Relaxed structures from a DFT study of these cases:
- the reaction Sn(CF3COO)* + F* + CF3COOH(g) → Sn(CF3COO)2* + HF(g) at a top Sn atom (originally bonded to 5 O and 1 F) on fluorinated rutile SnO2(110), with 9.3 F per nm²
- the reaction Sn(CF3COO)2* + 2 F* → Sn vacancy + SnF2(CF3COO)2(g) at a top Sn atom (originally bonded to 5 O and 1 F) on fluorinated rutile SnO2(110), with 9.3 F per nm²
- the reaction Sn* + 4 F* → Sn vacancy + SnF4(g) at a top Sn atom (originally bonded to 5 O and 1 F) on fluorinated rutile SnO2(110), with 9.3 F per nm²
- the reaction Sn* + 4 F* + 2 CF3COOH(g) → Sn vacancy + SnF2(CF3COO)2(g) + 2 HF(g) at a top Sn atom (originally bonded to 5 O and 1 F) on fluorinated rutile SnO2(110), with 9.3 F per nm²
- a top Sn atom (originally bonded to 5 O and 1 F) carrying 1 CF3COO (the surface has 1 F fewer) on fluorinated rutile SnO2(110), with 9.3 F per nm²
- a top Sn atom (originally bonded to 5 O and 1 F) carrying 2 CF3COO (the surface has 2 F fewer) on fluorinated rutile SnO2(110), with 9.3 F per nm²

They can include metastable forms and reference structures, such as a clean host or a free molecule. Learned potentials proposed many of the starting structures, and made any amorphous part.

A slab (C4F28O88Sn48), relaxed in r2SCAN+rVV10 with the first 78 atoms held:
168
Lattice="11.7086 0 0 4.0184 10.9974 0 0 0 35" pbc="T T F"
F 2.622 1.834 6.001
F 5.241 3.667 6.001
F 7.865 5.499 6.001
F 10.487 7.33 6.001
F 13.108 9.16 6
F 4.019 10.996 6
F 7.162 0.92 6.77
F 9.783 2.751 6.77
F 12.404 4.586 6.769
F 3.317 6.419 6.77
F 5.939 8.251 6.77
F 8.559 10.085 6.769
Sn 11.705 0.003 7.896
Sn 2.618 1.837 7.897
Sn 5.239 3.67 7.898
Sn 7.86 5.502 7.898
Sn 10.481 7.336 7.897
Sn 13.102 9.168 7.897
O 9.626 0.187 8.003
O 4.697 1.655 8.011
O 12.247 2.02 8.004
O 7.318 3.487 8.01
O 3.159 3.853 8.006
O 9.939 5.321 8.011
O 5.781 5.686 8.006
O 12.56 7.154 8.012
O 8.402 7.519 8.005
O 3.473 8.987 8.01
O 11.023 9.352 8.005
O 6.094 10.82 8.011
Sn 5.851 0.004 8.1
Sn 8.472 1.837 8.101
Sn 11.093 3.67 8.098
Sn 13.714 5.503 8.1
Sn 4.627 7.336 8.1
Sn 7.248 9.169 8.099
O 7.161 0.921 9.353
O 9.782 2.755 9.352
O 12.402 4.587 9.352
O 3.316 6.42 9.352
O 5.937 8.254 9.352
O 8.558 10.087 9.352
O 11.704 0.006 9.982
O 2.617 1.838 9.983
O 5.239 3.671 9.983
O 7.86 5.503 9.983
O 10.481 7.336 9.983
O 13.102 9.17 9.983
Sn 1.308 0.92 11.277
Sn 3.929 2.753 11.277
Sn 6.55 4.586 11.278
Sn 9.171 6.419 11.278
Sn 11.792 8.252 11.277
Sn 14.413 10.085 11.277
O 9.217 0.772 11.363
Sn 7.162 0.921 11.416
O 5.106 1.071 11.364
O 11.839 2.604 11.364
Sn 9.783 2.753 11.415
O 7.727 2.903 11.363
O 2.751 4.437 11.364
Sn 12.404 4.586 11.414
O 10.348 4.736 11.364
O 5.373 6.27 11.362
Sn 3.317 6.42 11.415
O 12.969 6.569 11.362
O 7.994 8.103 11.363
Sn 5.938 8.252 11.415
O 3.882 8.402 11.363
O 10.614 9.936 11.362
Sn 8.559 10.085 11.415
O 6.503 10.235 11.362
O 11.706 0.004 12.594
O 2.618 1.837 12.595
O 5.239 3.671 12.595
O 7.86 5.504 12.595
O 10.482 7.336 12.595
O 13.102 9.169 12.594
O 3.293 6.406 13.448
O 5.938 8.248 13.424
O 8.593 10.106 13.446
O 7.161 0.921 13.459
O 9.771 2.748 13.451
O 12.403 4.593 13.451
Sn 2.634 1.851 14.647
Sn 7.866 5.501 14.613
Sn 10.474 7.34 14.617
O 8.416 7.489 14.643
O 3.454 9.003 14.638
Sn 15.708 10.989 14.644
O 9.646 0.159 14.654
O 4.68 1.681 14.657
O 12.277 1.971 14.741
O 7.282 3.53 14.719
Sn 5.228 3.657 14.67
Sn 11.089 3.664 14.749
O 3.181 3.833 14.661
O 9.919 5.36 14.67
O 5.802 5.648 14.707
O 12.535 7.196 14.739
Sn 4.613 7.319 14.708
Sn 7.267 9.187 14.686
Sn 13.115 9.183 14.672
O 11.059 9.316 14.722
O 6.07 10.858 14.718
Sn 5.876 0.02 14.816
Sn 8.454 1.827 14.797
Sn 13.705 5.503 14.791
O 9.758 2.794 16.034
O 12.404 4.56 16.047
O 5.935 8.273 15.95
O 8.56 10.031 16.044
O 7.164 0.923 16.109
O 3.34 6.436 16.069
O 2.726 1.864 16.713
O 7.875 5.564 16.673
O 10.402 7.351 16.68
O 15.645 10.91 16.713
O 5.175 3.648 16.761
O 13.19 9.203 16.765
Sn 1.288 0.941 17.74
Sn 6.556 4.618 17.848
Sn 11.8 8.214 17.84
O 11.8 2.582 17.929
O 12.946 6.523 17.922
Sn 5.915 8.31 17.928
O 9.202 0.784 17.974
O 5.118 1.057 17.986
O 7.694 2.945 18.01
O 5.428 6.361 18.009
Sn 9.167 6.416 17.988
O 10.644 9.893 18.029
O 6.508 10.235 18.004
Sn 9.759 2.783 18.102
O 2.79 4.387 18.111
Sn 12.415 4.542 18.134
O 10.316 4.78 18.055
Sn 8.586 10.067 18.109
Sn 3.954 2.728 18.249
Sn 3.31 6.413 18.152
O 7.952 8.055 18.173
O 3.906 8.474 18.215
Sn 7.165 0.925 18.334
Sn 14.383 10.131 18.261
F 0.305 0.035 19.222
F 2.303 1.827 19.209
F 5.278 4.155 19.279
F 7.845 5.495 19.265
F 10.486 7.345 19.251
F 13.08 8.704 19.274
F 9.692 2.65 20.011
F 12.355 4.572 20.034
F 8.573 10.155 20.025
F 3.371 6.446 20.052
O 6.502 1.934 20.199
O 11.84 10.914 20.204
O 4.277 2.27 20.323
O 14.064 10.583 20.338
C 5.417 2.073 20.799
C 12.923 10.783 20.809
C 5.48 2.036 22.35
C 12.857 10.83 22.36
F 5.767 0.792 22.741
F 8.552 1.077 22.745
F 6.436 2.862 22.778
F 11.901 10.005 22.791
F 4.326 2.398 22.893
F 14.011 10.469 22.906

A slab (C4F28O88Sn48), relaxed in r2SCAN+rVV10 with the first 78 atoms held:
168
Lattice="11.7086 0 0 4.0184 10.9974 0 0 0 35" pbc="T T F"
F 2.622 1.834 6.001
F 5.241 3.667 6.001
F 7.865 5.499 6.001
F 10.487 7.33 6.001
F 13.108 9.16 6
F 4.019 10.996 6
F 7.162 0.92 6.77
F 9.783 2.751 6.77
F 12.404 4.586 6.769
F 3.317 6.419 6.77
F 5.939 8.251 6.77
F 8.559 10.085 6.769
Sn 11.705 0.003 7.896
Sn 2.618 1.837 7.897
Sn 5.239 3.67 7.898
Sn 7.86 5.502 7.898
Sn 10.481 7.336 7.897
Sn 13.102 9.168 7.897
O 9.626 0.187 8.003
O 4.697 1.655 8.011
O 12.247 2.02 8.004
O 7.318 3.487 8.01
O 3.159 3.853 8.006
O 9.939 5.321 8.011
O 5.781 5.686 8.006
O 12.56 7.154 8.012
O 8.402 7.519 8.005
O 3.473 8.987 8.01
O 11.023 9.352 8.005
O 6.094 10.82 8.011
Sn 5.851 0.004 8.1
Sn 8.472 1.837 8.101
Sn 11.093 3.67 8.098
Sn 13.714 5.503 8.1
Sn 4.627 7.336 8.1
Sn 7.248 9.169 8.099
O 7.161 0.921 9.353
O 9.782 2.755 9.352
O 12.402 4.587 9.352
O 3.316 6.42 9.352
O 5.937 8.254 9.352
O 8.558 10.087 9.352
O 11.704 0.006 9.982
O 2.617 1.838 9.983
O 5.239 3.671 9.983
O 7.86 5.503 9.983
O 10.481 7.336 9.983
O 13.102 9.17 9.983
Sn 1.308 0.92 11.277
Sn 3.929 2.753 11.277
Sn 6.55 4.586 11.278
Sn 9.171 6.419 11.278
Sn 11.792 8.252 11.277
Sn 14.413 10.085 11.277
O 9.217 0.772 11.363
Sn 7.162 0.921 11.416
O 5.106 1.071 11.364
O 11.839 2.604 11.364
Sn 9.783 2.753 11.415
O 7.727 2.903 11.363
O 2.751 4.437 11.364
Sn 12.404 4.586 11.414
O 10.348 4.736 11.364
O 5.373 6.27 11.362
Sn 3.317 6.42 11.415
O 12.969 6.569 11.362
O 7.994 8.103 11.363
Sn 5.938 8.252 11.415
O 3.882 8.402 11.363
O 10.614 9.936 11.362
Sn 8.559 10.085 11.415
O 6.503 10.235 11.362
O 11.706 0.004 12.594
O 2.618 1.837 12.595
O 5.239 3.671 12.595
O 7.86 5.504 12.595
O 10.482 7.336 12.595
O 13.102 9.169 12.594
O 9.772 2.75 13.449
O 3.292 6.406 13.449
O 5.937 8.247 13.424
O 8.591 10.105 13.445
O 7.161 0.921 13.459
O 12.404 4.595 13.451
Sn 7.866 5.502 14.612
Sn 10.474 7.339 14.616
O 8.416 7.49 14.64
O 3.454 9.004 14.639
Sn 15.708 10.99 14.648
O 9.647 0.16 14.656
O 4.679 1.679 14.658
Sn 2.633 1.85 14.652
O 12.277 1.972 14.74
O 7.282 3.53 14.719
Sn 5.227 3.656 14.67
Sn 11.091 3.665 14.747
O 3.18 3.832 14.662
O 9.919 5.359 14.667
O 5.801 5.647 14.709
O 12.535 7.197 14.742
Sn 4.612 7.319 14.709
Sn 7.265 9.186 14.685
Sn 13.116 9.185 14.671
O 11.059 9.315 14.721
O 6.069 10.858 14.717
Sn 5.873 0.017 14.811
Sn 8.456 1.831 14.792
Sn 13.706 5.503 14.794
O 9.764 2.791 16.031
O 12.406 4.558 16.049
O 5.933 8.275 15.952
O 8.554 10.034 16.042
O 7.164 0.923 16.1
O 3.341 6.435 16.072
O 2.722 1.863 16.722
O 7.873 5.571 16.669
O 10.403 7.345 16.675
O 15.648 10.911 16.722
O 5.171 3.645 16.76
O 13.194 9.206 16.765
Sn 1.288 0.941 17.757
Sn 6.554 4.62 17.838
Sn 11.802 8.212 17.829
O 11.802 2.581 17.942
O 12.948 6.522 17.918
Sn 5.912 8.311 17.93
O 9.204 0.789 17.971
O 5.116 1.053 17.983
O 7.697 2.951 17.975
O 5.426 6.362 18.009
Sn 9.167 6.416 17.987
O 10.641 9.888 17.992
O 6.506 10.235 18.02
Sn 9.759 2.787 18.099
O 2.792 4.384 18.118
Sn 12.417 4.542 18.136
O 10.319 4.783 18.051
Sn 8.586 10.062 18.107
Sn 3.309 6.413 18.157
O 7.949 8.053 18.168
O 3.904 8.477 18.222
Sn 7.165 0.926 18.296
Sn 3.956 2.724 18.261
Sn 14.379 10.135 18.271
F 0.288 0.04 19.24
F 2.317 1.824 19.227
F 10.488 7.351 19.246
F 5.273 4.158 19.272
F 7.844 5.489 19.26
F 13.084 8.699 19.267
F 9.677 2.675 20.007
F 12.36 4.579 20.037
F 8.59 10.131 20.022
F 3.367 6.445 20.058
O 6.56 1.968 20.157
O 11.778 10.88 20.16
O 4.33 2.246 20.336
O 14.008 10.605 20.349
C 5.494 2.122 20.783
C 12.842 10.729 20.791
C 5.588 2.242 22.328
C 12.741 10.611 22.337
F 6.853 2.314 22.726
F 4.95 3.343 22.727
F 13.382 9.511 22.738
F 11.474 10.532 22.729
F 9.293 0.676 22.903
F 5.011 1.18 22.891

A slab (C4F28O88Sn48), relaxed in r2SCAN+rVV10 with the first 78 atoms held:
168
Lattice="11.7086 0 0 4.0184 10.9974 0 0 0 35" pbc="T T F"
F 2.622 1.834 6.001
F 5.241 3.667 6.001
F 7.865 5.499 6.001
F 10.487 7.33 6.001
F 13.108 9.16 6
F 4.019 10.996 6
F 7.162 0.92 6.77
F 9.783 2.751 6.77
F 12.404 4.586 6.769
F 3.317 6.419 6.77
F 5.939 8.251 6.77
F 8.559 10.085 6.769
Sn 11.705 0.003 7.896
Sn 2.618 1.837 7.897
Sn 5.239 3.67 7.898
Sn 7.86 5.502 7.898
Sn 10.481 7.336 7.897
Sn 13.102 9.168 7.897
O 9.626 0.187 8.003
O 4.697 1.655 8.011
O 12.247 2.02 8.004
O 7.318 3.487 8.01
O 3.159 3.853 8.006
O 9.939 5.321 8.011
O 5.781 5.686 8.006
O 12.56 7.154 8.012
O 8.402 7.519 8.005
O 3.473 8.987 8.01
O 11.023 9.352 8.005
O 6.094 10.82 8.011
Sn 5.851 0.004 8.1
Sn 8.472 1.837 8.101
Sn 11.093 3.67 8.098
Sn 13.714 5.503 8.1
Sn 4.627 7.336 8.1
Sn 7.248 9.169 8.099
O 7.161 0.921 9.353
O 9.782 2.755 9.352
O 12.402 4.587 9.352
O 3.316 6.42 9.352
O 5.937 8.254 9.352
O 8.558 10.087 9.352
O 11.704 0.006 9.982
O 2.617 1.838 9.983
O 5.239 3.671 9.983
O 7.86 5.503 9.983
O 10.481 7.336 9.983
O 13.102 9.17 9.983
Sn 1.308 0.92 11.277
Sn 3.929 2.753 11.277
Sn 6.55 4.586 11.278
Sn 9.171 6.419 11.278
Sn 11.792 8.252 11.277
Sn 14.413 10.085 11.277
O 9.217 0.772 11.363
Sn 7.162 0.921 11.416
O 5.106 1.071 11.364
O 11.839 2.604 11.364
Sn 9.783 2.753 11.415
O 7.727 2.903 11.363
O 2.751 4.437 11.364
Sn 12.404 4.586 11.414
O 10.348 4.736 11.364
O 5.373 6.27 11.362
Sn 3.317 6.42 11.415
O 12.969 6.569 11.362
O 7.994 8.103 11.363
Sn 5.938 8.252 11.415
O 3.882 8.402 11.363
O 10.614 9.936 11.362
Sn 8.559 10.085 11.415
O 6.503 10.235 11.362
O 11.706 0.004 12.594
O 2.618 1.837 12.595
O 5.239 3.671 12.595
O 7.86 5.504 12.595
O 10.482 7.336 12.595
O 13.102 9.169 12.594
O 9.768 2.744 13.445
O 12.413 4.595 13.447
O 3.287 6.4 13.449
O 5.943 8.257 13.427
O 8.585 10.104 13.449
O 7.158 0.919 13.459
Sn 2.619 1.836 14.602
O 5.798 5.661 14.646
Sn 10.481 7.337 14.598
O 3.456 9.012 14.647
O 9.649 0.16 14.665
O 4.677 1.7 14.713
O 12.27 1.972 14.698
O 7.299 3.519 14.666
Sn 5.257 3.678 14.672
Sn 11.084 3.663 14.724
O 3.193 3.823 14.725
O 9.902 5.358 14.698
Sn 7.847 5.493 14.666
O 12.545 7.196 14.727
Sn 4.613 7.326 14.692
O 8.414 7.482 14.689
Sn 7.264 9.181 14.709
Sn 13.117 9.185 14.671
O 11.06 9.317 14.711
O 6.063 10.843 14.692
Sn 15.709 10.994 14.668
Sn 5.874 0.02 14.807
Sn 8.456 1.827 14.798
Sn 13.711 5.501 14.81
O 9.795 2.758 16.03
O 12.373 4.557 16.024
O 5.923 8.244 15.971
O 8.54 10.078 16.043
O 7.162 0.921 16.105
O 3.366 6.452 16.07
O 2.637 1.785 16.642
O 10.438 7.371 16.634
O 5.308 3.746 16.767
O 7.773 5.487 16.761
O 13.201 9.217 16.766
O 15.674 10.93 16.767
Sn 3.919 2.761 17.848
Sn 11.799 8.238 17.833
Sn 1.311 0.92 17.871
O 2.723 4.405 17.898
Sn 9.174 6.426 17.863
O 12.929 6.546 17.877
O 9.222 0.77 17.992
O 5.096 1.093 18.022
O 11.85 2.565 18.021
O 7.724 2.914 17.97
O 10.317 4.764 18.009
O 7.972 8.096 18.039
Sn 5.94 8.254 17.952
O 10.633 9.914 17.996
Sn 9.787 2.762 18.091
Sn 12.388 4.574 18.107
Sn 3.286 6.402 18.147
Sn 8.572 10.093 18.113
O 6.486 10.218 18.051
O 5.43 6.296 18.233
O 3.928 8.45 18.233
Sn 7.171 0.923 18.311
Sn 6.575 4.566 18.265
Sn 14.403 10.12 18.278
F 2.628 1.829 19.191
F 10.483 7.352 19.182
F 0.311 0.036 19.331
F 4.812 3.81 19.279
F 7.997 5.805 19.32
F 13.11 8.676 19.26
F 9.641 2.694 20.006
F 12.402 4.596 20.009
F 3.235 6.364 20.046
F 8.557 10.072 20.022
O 6.487 1.879 20.169
O 11.789 10.839 20.176
O 6.897 4.086 20.358
O 14.02 10.56 20.363
C 6.745 2.927 20.796
C 12.843 10.616 20.798
C 6.889 2.773 22.334
C 12.709 10.222 22.295
F 12.945 8.905 22.382
F 8.077 2.205 22.583
F 5.927 1.986 22.809
F 11.492 10.465 22.761
F 6.838 3.944 22.952
F 13.606 10.864 23.038

A slab (C4F28O88Sn48), relaxed in r2SCAN+rVV10 with the first 78 atoms held:
168
Lattice="11.7086 0 0 4.0184 10.9974 0 0 0 35" pbc="T T F"
F 2.622 1.834 6.001
F 5.241 3.667 6.001
F 7.865 5.499 6.001
F 10.487 7.33 6.001
F 13.108 9.16 6
F 4.019 10.996 6
F 7.162 0.92 6.77
F 9.783 2.751 6.77
F 12.404 4.586 6.769
F 3.317 6.419 6.77
F 5.939 8.251 6.77
F 8.559 10.085 6.769
Sn 11.705 0.003 7.896
Sn 2.618 1.837 7.897
Sn 5.239 3.67 7.898
Sn 7.86 5.502 7.898
Sn 10.481 7.336 7.897
Sn 13.102 9.168 7.897
O 9.626 0.187 8.003
O 4.697 1.655 8.011
O 12.247 2.02 8.004
O 7.318 3.487 8.01
O 3.159 3.853 8.006
O 9.939 5.321 8.011
O 5.781 5.686 8.006
O 12.56 7.154 8.012
O 8.402 7.519 8.005
O 3.473 8.987 8.01
O 11.023 9.352 8.005
O 6.094 10.82 8.011
Sn 5.851 0.004 8.1
Sn 8.472 1.837 8.101
Sn 11.093 3.67 8.098
Sn 13.714 5.503 8.1
Sn 4.627 7.336 8.1
Sn 7.248 9.169 8.099
O 7.161 0.921 9.353
O 9.782 2.755 9.352
O 12.402 4.587 9.352
O 3.316 6.42 9.352
O 5.937 8.254 9.352
O 8.558 10.087 9.352
O 11.704 0.006 9.982
O 2.617 1.838 9.983
O 5.239 3.671 9.983
O 7.86 5.503 9.983
O 10.481 7.336 9.983
O 13.102 9.17 9.983
Sn 1.308 0.92 11.277
Sn 3.929 2.753 11.277
Sn 6.55 4.586 11.278
Sn 9.171 6.419 11.278
Sn 11.792 8.252 11.277
Sn 14.413 10.085 11.277
O 9.217 0.772 11.363
Sn 7.162 0.921 11.416
O 5.106 1.071 11.364
O 11.839 2.604 11.364
Sn 9.783 2.753 11.415
O 7.727 2.903 11.363
O 2.751 4.437 11.364
Sn 12.404 4.586 11.414
O 10.348 4.736 11.364
O 5.373 6.27 11.362
Sn 3.317 6.42 11.415
O 12.969 6.569 11.362
O 7.994 8.103 11.363
Sn 5.938 8.252 11.415
O 3.882 8.402 11.363
O 10.614 9.936 11.362
Sn 8.559 10.085 11.415
O 6.503 10.235 11.362
O 11.706 0.004 12.594
O 2.618 1.837 12.595
O 5.239 3.671 12.595
O 7.86 5.504 12.595
O 10.482 7.336 12.595
O 13.102 9.169 12.594
O 3.301 6.403 13.448
O 5.937 8.246 13.425
O 8.599 10.104 13.45
O 7.166 0.916 13.464
O 9.776 2.739 13.455
O 12.407 4.582 13.453
Sn 7.867 5.495 14.615
Sn 10.48 7.34 14.636
Sn 13.099 9.169 14.637
Sn 4.017 10.992 14.607
O 9.657 0.146 14.689
O 4.676 1.68 14.668
Sn 2.634 1.846 14.671
O 12.28 1.979 14.735
O 7.281 3.525 14.722
Sn 5.229 3.654 14.678
O 3.181 3.827 14.683
O 9.922 5.363 14.675
O 5.801 5.647 14.715
O 12.535 7.185 14.689
Sn 4.613 7.319 14.716
O 8.422 7.485 14.668
O 3.449 9.003 14.656
Sn 7.274 9.185 14.685
O 11.047 9.316 14.699
O 6.082 10.857 14.682
Sn 5.873 0.021 14.828
Sn 8.457 1.82 14.809
Sn 11.091 3.669 14.757
Sn 13.707 5.5 14.782
O 5.948 8.27 15.948
O 9.744 2.825 16.034
O 7.156 0.924 16.119
O 12.403 4.596 16.062
O 3.328 6.429 16.075
O 8.541 10.044 16.065
O 4.036 10.902 16.65
O 7.882 5.539 16.677
O 10.455 7.361 16.715
O 13.114 9.122 16.707
O 2.71 1.83 16.762
O 5.182 3.638 16.776
O 9.261 0.771 17.812
Sn 1.265 0.925 17.832
O 11.82 2.581 17.894
Sn 6.575 4.59 17.866
Sn 5.931 8.28 17.925
Sn 14.388 10.104 17.942
O 5.124 1.059 18.009
O 10.329 4.772 18.046
O 5.445 6.335 18.015
Sn 9.182 6.41 17.971
Sn 11.795 8.231 17.984
Sn 9.782 2.756 18.103
O 7.708 2.913 18.095
O 2.791 4.391 18.123
Sn 12.413 4.553 18.148
O 12.956 6.57 18.057
O 3.913 8.459 18.102
O 10.633 9.885 18.07
Sn 8.567 10.082 18.135
O 6.447 10.222 18.085
Sn 3.331 6.405 18.158
O 7.965 8.061 18.16
Sn 3.946 2.72 18.272
Sn 7.19 0.909 18.38
F 11.666 0.039 19.227
F 2.249 1.794 19.284
F 5.322 4.109 19.303
F 7.865 5.501 19.258
F 10.472 7.304 19.299
F 13.257 8.976 19.251
O 8.252 0.237 20.019
F 9.829 2.684 20.002
F 12.383 4.522 20.046
F 8.427 10.211 20.038
F 3.444 6.498 20.055
O 6.361 1.77 20.315
O 4.177 2.326 20.358
C 5.268 1.971 20.866
O 11.085 9.549 20.952
C 11.915 10.423 20.973
F 14.099 10.309 21.858
C 12.837 10.642 22.205
C 5.249 1.822 22.413
F 8.816 0.919 22.588
F 5.881 0.703 22.769
F 4.013 1.79 22.889
F 5.894 2.867 22.942
F 12.47 9.881 23.225
